DFT results

Within PET-MAD-S 1.6+D3(BJ) (machine-learned potential), Te-site Cl (ClTe) (next to 1 Cd, 2 Hg and 1 Mg) in ordered Mg₀.₂₅Cd₀.₅Hg₀.₂₅Te [No. 6] (1 in every 16 substituted) is found to have a substitution energy E_sub of -0.74 eV.
Si-site Pb (PbSi) in SiO₂ [No. 122] (1 in every 16 substituted) was studied in rMS-RPBEl (remark: doubtful: it includes the strain energy of another functional's geometry), where its substitution energy E_sub equals 7.46 eV.
Sn-site Ru (RuSn) (3-fold site) in Sn₃O₄ [No. 14] (1 in every 12 substituted) was studied in rVV10, where its substitution energy E_sub equals 4.19 eV.
V substituting for Ta (4-fold site) in Ta10Ge5Si [F222] (1 in 20) was studied in MACE-MPA-0 (machine-learned potential), where its substitution energy E_sub equals -0.29 eV.
Al-site Ga (GaAl) in Co₂NiAl [No. 123] (1 in every 8 substituted) was studied in DFT-r2SCAN, where its substitution energy E_sub equals 0.57 eV.
Within DFT-HSE06, Si-site Pd (PdSi) (site 1 of 2) in α-Si₃N₄ (1 in every 12 substituted) is found to have a substitution energy E_sub of 8.50 eV.
Within r2SCAN+D3(BJ), Cl substituting for Br (next to 1 Bi) in Cs3Bi2Br9 [P-3m1] (1 in 18) (remark: doubtful: it includes the strain energy of another functional's geometry) is found to have a substitution energy E_sub of -0.22 eV.
Within DFT-r2SCAN, Ta-site Hf (HfTa) (site 2 of 2) in CaTa₄O₁₁ [No. 182] (1 in every 8 substituted) is found to have a substitution energy E_sub of 1.11 eV.
Al-site Ni (NiAl) (site 1 of 3) in Ca₂Pt₃CuAl₄ [No. 21] (1 in every 12 substituted) was studied in DFT-PBEsol, where its substitution energy E_sub equals 1.38 eV.
Within MS0, Sr-site Y (YSr) in SrPd₄Si [No. 51] (1 in every 4 substituted) (remark: doubtful: it includes the strain energy of another functional's geometry) is found to have a substitution energy E_sub of -1.21 eV.
Hg-site Au (AuHg) in RbHgSbSe₃ [No. 14] (1 in every 4 substituted) was studied in SCAN (remark: doubtful: it includes the strain energy of another functional's geometry), where its substitution energy E_sub equals 0.95 eV.
Pt-site Ga (GaPt) (site 1 of 3) in Pt₃Ni₂CuAl₉ [No. 156] (1 in every 9 substituted) was studied in DFT-HSE06, where its substitution energy E_sub equals 3.05 eV.
Within DFT-r2SCAN, C-site Cl (ClC) (6-fold site) in rhombohedral Al₄C₃ (1 in every 21 substituted) is found to have a substitution energy E_sub of 3.95 eV.
Within MACE-MPA-0 (machine-learned potential), Si substituting for Al (next to 1 Ag, 6 Al and 5 Cu) in Ag3Cu2Al5 [Cm] (1 in 15) is found to have a substitution energy E_sub of 0.59 eV.
Within DFT-HSE06, Ag-site Au (AuAg) in Ti₃AgCu₄ [No. 25] (1 in every 4 substituted) (remark: doubtful: it includes the strain energy of another functional's geometry) is found to have a substitution energy E_sub of -0.84 eV.
Mg-site Sn (SnMg) in spinel Mg₂SiO₄ (1 in every 16 substituted) was studied in DFT-HSE06, where its substitution energy E_sub equals 6.94 eV.
Within r2SCAN+rVV10, W substituting for Mg in akimotoite (MgSiO3) [R-3] (1 in 14) (remark: doubtful: the run may have ended in a false, metastable or unconverged electronic or spin state) is found to have a substitution energy E_sub of 8.62 eV.
Within DFT-r2SCAN, K-site Ba (BaK) in KCuS [No. 194] (1 in every 8 substituted) is found to have a substitution energy E_sub of 0.03 eV.
C substituting for B in LaCoBN [P4/nmm] (1 in 8) was studied in r2SCAN+SOC, where its substitution energy E_sub equals 1.01 eV.
Within vdW-DF-C09, In-site Cu (CuIn) in ε-In₂S₃ (1 in every 12 substituted) (remark: doubtful: it includes the strain energy of another functional's geometry) is found to have a substitution energy E_sub of 2.52 eV.
Ca-site Sb (SbCa) in ordered Sr₀.₅Ca₀.₅SnO₃ [No. 31] (1 in every 4 substituted) was studied in MACE-MPA-0 (machine-learned potential), where its substitution energy E_sub equals 4.93 eV.
Within PET-OMat-S (machine-learned potential), Ca-site Zr (ZrCa) in Ca₂PtZn₃Ga₄ [No. 115] (1 in every 8 substituted) is found to have a substitution energy E_sub of 0.80 eV.
Within DFT-r2SCAN, Rh-site Pt (PtRh) in Heusler Rh₂CuSn (1 in every 16 substituted) is found to have a substitution energy E_sub of -0.06 eV.
Pb substituting for Ga in ScAg2GaS4 [I-4] (1 in 5) was studied in r2SCAN+rVV10, where its substitution energy E_sub equals 1.90 eV.
B substituting for Cu in stannite-type Cu2CdSiTe4 (1 in 8) was studied in DFT-PBEsol, where its substitution energy E_sub equals 3.46 eV.
Within DFT-PBEsol, Al-site W (WAl) in A15 Nb₃Al [No. 223] (1 in every 8 substituted) is found to have a substitution energy E_sub of 0.14 eV.
Cl substituting for I (site 3 of 6) in ReI3 [P21/m] (1 in 18) was studied in r2SCAN+rVV10, where its substitution energy E_sub equals -0.75 eV.
Within DFT-PBEsol, P-site Sb (SbP) in Ga₂AlN₂P [No. 186] (1 in every 6 substituted) is found to have a substitution energy E_sub of 2.47 eV.
Within DFT-HSE06, C-site B (BC) in rock-salt ThC (1 in every 16 substituted) is found to have a substitution energy E_sub of 1.18 eV.
Hg-site Cu (CuHg) in MgCdHgTe₃ [No. 8] (1 in every 6 substituted) was studied in DFT-HSE06 (remark: doubtful: it includes the strain energy of another functional's geometry), where its substitution energy E_sub equals 1.07 eV.
Nb-site Zr (ZrNb) (7-fold site) in Nb₃B₄ [No. 12] (1 in every 15 substituted) was studied in SevenNet-0 (machine-learned potential), where its substitution energy E_sub equals 0.01 eV.
Ge-site Si (SiGe) in MgLa₂GeO₆ [No. 148] (1 in every 4 substituted) was studied in r2SCAN+D3(BJ)-ATM, where its substitution energy E_sub equals -3.16 eV.